Task: estimate the r²SCAN result for MgAl (I41/a).
Answer: quadrupole coupling size (Al) 2.34 MHz and highest NQR line (Al) 0.641 MHz

Task: estimate the r2SCAN+rVV10 result for monoclinic C12H20N2O2S (P2_1, monoclinic).
Answer: hole mass (along a) 3.8 m_e and hole mass (along b) 15 m_e

Q: What does r²SCAN give for hexagonal TiSe (P-6m2, hexagonal)?
A: The mean Bader charge (Ti) is 1.29 e and the mean Bader charge (Se) is -1.29 e.

Q: What does r²SCAN give for orthorhombic MnAs3 (Pnma, orthorhombic)?
A: The volume is 20.6 Å³/atom.

Q: What does r2SCAN+U give for monoclinic VNb3Mn2O12 (Pc, monoclinic)?
A: The net magnetic moment is 0.56 μB/atom.

Task: estimate the r2SCAN+rVV10 result for Tl4Y3InS8 (R-3m).
Answer: field gradient Vzz (Y) 2.10 ×10²¹ V/m², field gradient's asymmetry (Y) 0.13, field gradient Vzz (In) 0.32 ×10²¹ V/m², field gradient's asymmetry (In) 0.00, quadrupole coupling size (In) 5.95 MHz and highest NQR line (In) 0.991 MHz

Task: estimate the r²SCAN result for monoclinic Sn2RhBa2 (C2/m, monoclinic).
Answer: states at the Fermi level per eV per atom of its element (Ba 5d) 0.36, states at the Fermi level per eV per atom of its element (Rh 4d) 0.56, states at the Fermi level per eV per atom of its element (Sn 5s) 0.024 and states at the Fermi level per eV per atom of its element (Sn 5p) 0.49

Q: What does r²SCAN give for Sc4Ag3Sn (P4/mmm)?
A: The field gradient Vzz (Sc) is -0.37 ×10²¹ V/m², the field gradient's asymmetry (Sc) is 0.99, the quadrupole coupling size (Sc) is 1.97 MHz, the highest NQR line (Sc) is 0.377 MHz, the field gradient Vzz (Sn) is -1.33 ×10²¹ V/m² and the field gradient's asymmetry (Sn) is 0.00.

Task: estimate the r2SCAN+rVV10 result for monoclinic C7H4N3OTl (P2_1/c, monoclinic).
Answer: mean Bader basin volume (Tl) 28.7 Å³, mean Bader basin volume (C) 10.0 Å³, mean Bader basin volume (O) 13.8 Å³, mean Bader basin volume (N) 16.5 Å³ and mean Bader basin volume (H) 6.6 Å³

Task: estimate the r²SCAN result for orthorhombic Zn5Sr (Cmcm, orthorhombic).
Answer: colour CIELAB (L*) 83, colour CIELAB (a*) -5, colour CIELAB (b*) 1 and colour CIELAB (C*) 5

Q: What does r²SCAN give for Ni3TiTe4 (P-43m)?
A: The wavelength (dip in reflectance) is 540 nm and the reflectance (dip in reflectance) is 30 %.

Task: estimate the r²SCAN result for VCrB3 (Cmcm).
Answer: shear modulus 241 GPa, Young's modulus 552 GPa, Poisson ratio 0.15, density 5.60 g/cm³, hydrostatic bulk modulus 256 GPa and universal anisotropy index 0.15

Q: What does r²SCAN give for TiMn6Al6 (Imm2)?
A: The net magnetic moment is 0.00 μB/atom.

Q: What does r²SCAN give for ScNi4Zn2 (I4/mmm)?
A: The shear modulus is 43.2 GPa, the Young's modulus is 118 GPa, the Poisson ratio is 0.37, the density is 7.67 g/cm³, the hydrostatic bulk modulus is 154 GPa and the universal anisotropy index is 1.9.

Task: estimate the r²SCAN result for hexagonal SnTiS2 (P6_3/mmc, hexagonal).
Answer: site moments (Ti) 0.54 μB

Task: estimate the r²SCAN result for monoclinic CoHf2P (P2_1/m, monoclinic).
Answer: elastic constant (C44) 118 GPa, elastic constant (C55) 93.4 GPa, elastic constant (C66) 119 GPa, elastic constant (C15) -6.3 GPa, elastic constant (C25) -0.6 GPa and elastic constant (C35) -15.9 GPa